Simulation summary

crystal; system; method; remark; result
R-stacked bilayer MoSe2 halfway between the AbA BcB and AbA CaC stackings; under +4% biaxial strain, stacking listed bottom to top, anions in uppercase; r2SCAN+rVV10; not checked against measurements; "relative energy with respect to AbA BcB stacking 18.08 meV per unit cell; vdW gap d_vdW (atomic plane to atomic plane) 3.298 Å"
a parallel bilayer of WSe2 in AbA AbA stacking; at +2% biaxial strain, sites lettered from the bottom, anions in capitals; DFT-LDA; not checked against measurements; "relative energy with respect to AbA BcB stacking 75.58 meV per unit cell; vdW gap d_vdW (atomic plane to atomic plane) 3.809 Å"
bilayer of MoSSe (Se-Mo-S from the bottom) on WSe2 midway between AbA BcB and AbA CaC stacking; stacking listed bottom to top, anions in uppercase, layers strained to a common in-plane lattice constant; optB86b-vdW; "not checked against measurements; sensitive to the choice of valence shells"; "relative energy with respect to AbA BcB stacking 15.46 meV per unit cell; vdW gap d_vdW (atomic plane to atomic plane) 3.324 Å"
bilayer of WSSe (Se-W-S from the bottom) on MoSSe (Se-Mo-S from the bottom) with its upper layer shifted 5/12 of the cell's long diagonal from AbA AbA stacking; sites lettered from the bottom, anions in capitals, strained to a common lattice, AbA BcB is at 1/3; r2SCAN+rVV10; not checked against measurements; "relative energy with respect to AbA BcB stacking 6.95 meV per unit cell; vdW gap d_vdW (atomic plane to atomic plane) 3.265 Å; electrostatic potential jump from the vacuum below to the vacuum above -1380.7 mV"
on-top (AbA AbA) configuration of parallel double-layer MoS2; under +4% biaxial strain, stacking listed bottom to top, anions in uppercase; rev-vdW-DF2; "not checked against measurements; sensitive to the choice of valence shells"; "relative energy with respect to AbA BcB stacking 82.93 meV per unit cell; vdW gap d_vdW (atomic plane to atomic plane) 3.634 Å"
a parallel bilayer of WS2 midway between AbA BcB and AbA CaC stacking; at -2% biaxial strain, sites lettered from the bottom, anions in capitals; HSE06-D3(BJ) on r2SCAN+rVV10 geometries; "not checked against measurements; sensitive to the layer spacing, which this method didn't relax"; relative energy with respect to AbA BcB stacking 24.16 meV per unit cell
a parallel bilayer of H-MoTe2 in AbA AbA stacking; at -1% biaxial strain, sites lettered from the bottom, anions in capitals; rev-vdW-DF2; "not checked against measurements; sensitive to the choice of valence shells"; "relative energy with respect to AbA BcB stacking 87.69 meV per unit cell; vdW gap d_vdW (atomic plane to atomic plane) 4.172 Å"